Calculated properties

[TM] Cr2TaMoC4 [#25], Pmm2 configuration, 22% heteroatomic pairs (remark: doubtful: it includes the strain energy of another functional's geometry): E − E(Pmm2 order, 44% unlike pairs) = -8.784 meV atom⁻¹
[LDA] WMo2CrC4 [Pmm2], Pmm2 order with 22% unlike pairs (remark: doubtful: it includes the strain energy of another functional's geometry): E − E(Pmm2 order, 44% unlike pairs) = 0.052 meV atom⁻¹